Computed values

When monoclinic vanadium dioxide fluoride (#9) is calculated with r2SCAN+rVV10, the net spin moment is 0.00 Bohr magnetons per atom.
When SnGeSe2 (Pmc21) is calculated with vdW-DF3-opt2, the net spin moment is 0.00 Bohr magnetons per atom.
When orthorhombic V2TiLiN4 (#65) is calculated with DFT-PBEsol, the net spin moment is 0.00 Bohr magnetons per atom.
When monoclinic Sn6Cu3Ir8Zr7Sc3Li4Sb4 (#6) is calculated with DFT (r2SCAN), the net spin moment is 0.00 Bohr magnetons per atom.
When tetragonal BeMgYPN4 (#82) is calculated with DFT (r2SCAN), the net spin moment is 0.00 Bohr magnetons per atom.
When Ru3Nb4O14 (P42/mnm) is calculated with DFT (r2SCAN) (remark: the magnetic order is undecided), the net spin moment is 0.10 Bohr magnetons per atom.
When rhombohedral In4Ni3K (#166) is calculated with r2SCAN+rVV10, the net spin moment is 0.00 Bohr magnetons per atom.
When Cu2InS3 (Cc) is calculated with DFT (r2SCAN), the net spin moment is 0.00 Bohr magnetons per atom.